Simulation summary

Within PBE0-D3(BJ), gaseous BBr3(thf) (thf: tetrahydrofuran) is found to have a shortest B-Br bond length (center to ligand) of 1.983 Å, a longest boron-bromine distance from centre to ligand of 2.009 Å, a B-L bond length (L bound through O) of 1.554 Å, an IAO partial charge of the central B atom of 0.04 e and a q(B) of the central atom from Bader analysis of 1.69 e.
gaseous BBr3(py) (py: pyridine) was studied in PBE0-D3(BJ), where its shortest B-Br bond length (center to ligand) equals 1.993 Å, its longest boron-bromine distance from centre to ligand equals 2.004 Å, its B-L bond length (L bound through N) equals 1.601 Å, its IAO partial charge of the central B atom equals -0.01 e and its q(B) of the central atom from Bader analysis equals 1.66 e.
Within ωB97X-D3(BJ), gaseous BBr2I⁺ (doublet, cation of: dibromoiodoborane) is found to have a distance from the B centre to the nearest ligand Br atom of 1.824 Å, a largest B–Br separation between centre and ligand of 1.884 Å, a d(B–I) of 2.149 Å, a Br-B-Br bond angle of 133 degrees, a minimum Br-B-I angle of 99 degrees and a widest angle at boron between B–Br and B–I bonds of 129 degrees.